Calculated properties

When interstitial F at the Σ5 (310)[001] symmetric tilt grain boundary in rock-salt TiN (one solute atom per 0.57 nm²) is calculated with PBEsol (remark: not checked against measurements), the ground-state-site segregation energy from an interstitial site in bulk TiN (negative if energetically favourable) is -5.22 eV. We ran r2SCAN on HSE06 geometries on the (Li_{i} + Fe_{Ga}) complex in monoclinic gallium oxide (charge +1, spin 5/2, on the Ga site with 6 O at a mean 2.00 Å, about C1 symmetry, nucleus: O with 2 Ga at 1.83 to 1.96 Å and 1 Fe at 1.94 Å, 1.94 Å from the atom with the most spin) (remark: in a test radical the isotropic part was over 25% off the all-electron value) and found that its isotropic ¹⁷O hyperfine constant A_iso is -16.1 MHz and its ¹⁷O dipolar hyperfine coupling T (A∥ = a_iso + 2T) is -2.56 MHz. When an O vacancy with added N near the interface of Al2O3 on the (0001) face of 4H-SiC (d = 0.8 Å into a-Al2O3 from interface 1, 4H-SiC(0001) Si face / a-Al2O3) is calculated with HSE06 (remark: one site in one model; one charge is only metastable; the glass itself may hold the carrier; this method missed its lab check), the Fermi level above the 4H-SiC VBM at which charge states +1 and 0 have equal formation energy is -0.57 eV. When the reaction Si-C + H2S → Si-SH + H-C of one molecule with one Si-C bond in amorphous SiOCN with 11 at.% H (Si40O40N18C10H14 model) (bond length 2.03 Å, one bond selected for a low transition-state energy, attacked Si (CN: 1 O, 1 N, 2 C), leaving C (CN: 4 Si) at 99°, 115° and 116° to the Si–C bond) is calculated with rev-vdW-DF2 on r2SCAN+rVV10 geometries (remark: barely checked against measurements; the glass is a bond-switching model; probably about 0.2 eV too low, to judge by coupled cluster on molecules; the highest of 2 saddles), the energy of the activated complex relative to the free gas and the bare glass is 1.37 eV and the ETS − E(lowest state of the molecule beside the bond) is 1.92 eV. When CH3CH(CH3)OH adsorbed on Ru(0001) precovered with 1.9 chd per nm² (1.59 nm² cell, chd: 1,3-cyclohexadiene) is calculated with RPBE//rev-vdW-DF2 (remark: the same calculation in rev-vdW-DF2 missed its lab check on clean surfaces; the clean surface's cell may differ in width), the weakening of adsorption relative to the clean surface (positive if weaker) is 0.31 eV. We ran HISS on the (Fe_{i} + B_{Si}) complex in Si (silicon) (total spin moment of 4 μB in the +1 charge state and 3 μB in the 0 charge state) (remark: such values missed their lab check) and found that its FWHM at 0 K of the luminescence from electron capture by a centre of charge +1 is 0.13 eV. We ran HSE06 on r2SCAN geometries on a Zn atom (neighbours O at 1.96, 2.01 and 2.02 Å; H at 1.61 Å; nearest metal Zn at 2.78 Å; 1.61 Å from the defect) at an O vacancy holding one H (charge 0; as H on metal; the missing O was bonded to 1 In and 2 Zn; nearest metals Zn at 1.8 Å, Zn at 1.9 Å, In at 2.7 Å, Zn at 3.2 Å and Zn at 3.7 Å) in amorphous In-Zn-O with In:Zn = 1:1 (remark: not checked against measurements; a learned potential made the glass; the isotropic part lacks core polarization; this form is never the stable one in HSE06) and found that its A_iso(⁶⁷Zn) is 12.0 MHz, its zinc-67 principal hyperfine parameter A of smallest magnitude is 11.1 MHz, its intermediate-magnitude ⁶⁷Zn A-tensor principal component is 11.6 MHz and its principal ⁶⁷Zn HFCC (largest in magnitude) is 13.3 MHz. When the reaction H2O2* → 2 OH* on Ir(111) precovered with 1.9 (Cp) per nm² (1.61 nm² cell) is calculated with r2SCAN+rVV10//rev-vdW-DF2 (remark: the same calculation in rev-vdW-DF2 missed its lab check on clean surfaces' barriers; the layer has a lower arrangement that the search missed), the activation barrier relative to the adsorbed reactant is 0.11 eV and the reverse activation barrier from the separately adsorbed products is 2.85 eV. We ran r2SCAN on HSE06 geometries on the (Na_{Mg} + N_{O}) complex in MgO (magnesium oxide) (charge +1, spin 1/2, about Cs symmetry, nucleus: O with 6 Mg at 2.09 to 2.15 Å, 2.71 Å from the atom with the most spin, mean of 2 alike) (remark: this charge is never the stable one; in a test radical the isotropic part was over 25% off the all-electron value) and found that its isotropic ¹⁷O hyperfine constant A_iso is -5.81 MHz and its ¹⁷O dipolar hyperfine coupling T (A∥ = a_iso + 2T) is -5.33 MHz. When Al(CH3)3 adsorbed on Al-terminated RuAl(100) precovered with 2.5 (EtCp) per nm² (1.61 nm² cell) is calculated with rev-vdW-DF2, the q_Bader(ads) is -0.02 e, the adsorption-induced work function shift Δφ is 0.43 eV and the maximum harmonic vibrational wavenumber of the adsorbate is 3014 1/cm. We ran RPBE on r2SCAN geometries on Ta at an Ru site in a-Ru50Ti50 (mean value over the sites sampled) (remark: not checked against measurements; a learned potential made the glass; only 2 sites gave a value; sites were chosen for an easy hop of the host's atom) and found that its Em (hop into adjacent Ru vacancy) is 0.62 eV. When an In atom (bonded to 5 O at 2.03 to 2.57 Å) in amorphous multicomponent oxide with In, Ga and Zn cations in a mole ratio of 2:1:3 (quenched sample no. 6, free of defects) is calculated with r2SCAN with semicore states (remark: such values missed their lab check, which had only other elements; a learned potential made the glass), the ¹¹⁵In quadrupole coupling C_Q (eQV_zz/h) is -294 MHz. We ran r2SCAN on Ti on Hf's site next to a vacancy of O in monoclinic HfO2 (space group P21/c) (on the O site with 3 Hf neighbours at a mean 2.08 Å, net spin 2 μB at charge 0 and 1 μB at charge -1, in a metastable form at charge -1) (remark: the spin is unsure; the host also self-traps holes; such values missed their lab check) and found that its luminescence band width at 0 K for capture of a hole by the defect with charge -1 is 0.47 eV. We ran G0W0@ωB97X-D3(BJ)//ωB97X-D3(BJ) on gaseous pyridine and found that its binding energy of occupied level 1, counted from the highest, with levels of like energy grouped is 9.7 eV, its binding energy of occupied level 2, counted from the highest, with levels of like energy grouped is 9.9 eV, its binding energy of occupied level 3, counted from the highest, with levels of like energy grouped is 10.5 eV, its binding energy of occupied level 4, counted from the highest, with levels of like energy grouped is 13.1 eV, its binding energy of occupied level 5, counted from the highest, with levels of like energy grouped is 13.7 eV and its binding energy of occupied level 6, counted from the highest, with levels of like energy grouped is 14.2 eV. We ran HSE06 on an O vacancy capturing one H in amorphous In-Mg-O (In:Mg = 5:1) (remark: a learned potential made the glass; not checked against measurements; only 6 of 12 sites gave a value; leaves out levels buried in the valence band; some of its traps are shallow in r2SCAN, and may ionise in a larger cell) and found that its σ(occupied KS defect level) over sites, q = -1 is 0.39 eV. We ran PBEsol on r2SCAN+rVV10 geometries on Cd-substituted perovskite BaTiO3 (1 Cd on Ba sites per 8 formula units) (stress-free, space group Cm, pseudocubic axes a ≤ b ≤ c) (remark: not checked against measurements; functionals give different space groups) and found that its average titanium Born charge along a is 6.75 e, its site-averaged b-axis Born effective charge of titanium is 6.75 e, its mean titanium Born dynamical charge along c is 5.46 e, its average oxygen Born charge along a is -3.17 e, its site-averaged b-axis Born effective charge of oxygen is -3.17 e and its mean oxygen Born dynamical charge along c is -2.77 e. We ran HSE06 on the (N_{i} + Y_{Al}) complex in AlN (aluminum nitride) (charge 0, spin 1/2, about Cs symmetry, nucleus: Al with 5 N at 1.88 to 1.91 Å, 1.9 Å from the atom with the most spin) (remark: the isotropic part lacks core polarization) and found that its isotropic hyperfine parameter a for ²⁷Al is -11.8 MHz and its ²⁷Al dipolar hyperfine coupling b (A∥ = a_iso + 2b) is 0.99 MHz. When cleavage of the Si-O bond in Si(C6H5)(OH)2-OSiH3 by aqueous HF2⁻, a cluster model for low-k dielectrics and silane monolayers (with 3 extra explicit water molecules and 1 M etchant, via an associative route) is calculated with ωB97M-V/SMD//B3LYP-D4 (remark: this method missed its lab check), the in vacuo electronic energy contribution to the free energy of activation at 25 °C is -78.9 kJ/mol, the continuum solvation contribution to the Gibbs energy of activation at 25 °C is 59.5 kJ/mol, the zero-point energy contribution to the Gibbs free energy of activation at 25 °C is 7.7 kJ/mol, the thermal enthalpy term in the activation free energy at 25 °C is -0.2 kJ/mol and the entropy term (-TΔS) of the free energy barrier at 25 °C is 56.2 kJ/mol. We ran LDA on tetragonal P42/nmc Hf0.5Zr0.5O2 with Y and Mo substituting 12.5% and 6.25% of the cations, respectively (zero pressure, one Hf13Zr13Y4Mo2O64 SQS) (remark: not checked against measurements; the tetragonal cell is distorted, and is tetragonal only on average) and found that its ε∞ (mean) is 5.44. When the point defect Ag_{P} in MoP (molybdenum phosphide) (space group P-6m2) is calculated with r2SCAN, the Bader charge on Ag is -0.43 e, the atomic magnetic moment of silver is 0 μ_B, the relaxation volume is 6.7 Å3, the minimum Ag-Mo distance is 2.60 Å and the minimum Ag-P distance is 3.09 Å. When RhCl2 adsorbed on Al/Rh-terminated RhAl(110) precovered with 7.9 CH per nm² (1.01 nm² cell) is calculated with r2SCAN+rVV10//rev-vdW-DF2 (remark: the same calculation in rev-vdW-DF2 missed its lab check on clean surfaces; the surface itself rearranges; the search may have missed a lower arrangement of the layer), the formation energy, ΔE_form, using solid Rh, HCl gas and H2 gas as references is -3.16 eV and the weakening of adsorption relative to the clean surface (positive if weaker) is -1.31 eV. When a vanadium substitutional on zirconium in monoclinic zirconia (charge -1, spin 1, about C1 symmetry, nucleus: O with 1 V at 2.13 Å and 3 Zr at 2.13 to 2.24 Å, 2.13 Å from the atom with the most spin) is calculated with PBEsol on HSE06 geometries, the isotropic ¹⁷O hyperfine constant A_iso is 2.14 MHz, the ¹⁷O dipolar hyperfine coupling T (A∥ = a_iso + 2T) is -1.56 MHz, the quadrupolar coupling constant χ of oxygen-17 is -1.26 MHz and the Voronoi spin population of the atom is 0.015 electrons. We ran CCSD(T)//ωB97X-D3(BJ) on the gas-phase insertion reaction of SiF2 with SiH(CH3)3 giving CH3Si(CH3)2SiHF2 (remark: the same calculation in ωB97M-V missed its lab check on activation energies) and found that its ΔH‡ (298 K, singlet path, vs. separated reactants) is 96.3 kJ/mol. When amorphous Y2O3 with one added In atom (q = +1, ensemble mean over amorphous models, lowest-energy site in each) is calculated with r2SCAN (remark: this method missed its lab check; a learned potential made the glass), the nearest-neighbor distance of In is 2.15 Å.